Simulation summary

- Ca at the Σ7 [$\bar{1}$11] symmetric tilt boundary with a (321) boundary plane in bcc Mo, solute on the Mo site 3.6 Å away from the interface plane, boundary area of 0.93 nm² per solute atom: r2SCAN (remark: this method missed its lab check) solute binding energy relative to a substitutional site in bulk Mo, negative if bound -0.22 eV